Within BEEF-vdW, KSnH (Ama2) is found to have a formation energy of -0.2 eV per atom.